First-principles data

[r2SCAN ΔSCF] monoclinic ZrO₂ (P2₁/c, monoclinic), Hf atom occupying a Zr lattice site adjacent to an O vacancy defect, charge +2, on the O site with 3 Zr at 2.05 to 2.16 Å, atom: Zr with 6 O at 2.04 to 2.22 Å, 2.3 Å from the defect (remark: such values missed their lab check, which had only other elements): Zr 3d core-level shift (CLS) referenced to the ideal bulk crystal = 0.47 eV, Zr 3d BE shift due to initial-state effects, relative to the perfect lattice = 0.47 eV, screening contribution to the Zr 3d binding-energy shift with respect to the pristine crystal = 0.00 eV
[r2SCAN ΔSCF] ZrSiO4 (I41/amd), N on O's site next to a vacancy of O, charge +3, atom: Zr with 6 O at 2.04 to 2.32 Å and 1 N at 2.38 Å, 2.4 Å from the defect (remark: such values missed their lab check, which had only other elements): Zr 3d core-level shift (CLS) referenced to the ideal bulk crystal = 0.93 eV, Zr 3d BE shift due to initial-state effects, relative to the perfect lattice = 0.97 eV, screening contribution to the Zr 3d binding-energy shift with respect to the pristine crystal = -0.04 eV
[r2SCAN ΔSCF on HSE06 geometries] amorphous ZrO2 on amorphous Al2O3, Zr atom (bonded to 5 O at 1.92 to 2.28 Å; 1.8 Å from the defect's centre; 4.5 Å into the amorphous ZrO2 from the interface) at an O vacancy (charge 0; 5.7 Å into the amorphous ZrO2 from the interface) in a stack (remark: atoms' shifts narrowly missed their lab check; one small model of the interface; includes a wider rearrangement of the stack): Zr 3d CLS vs. mean BE inside defect-free a-ZrO₂ = -1.02 eV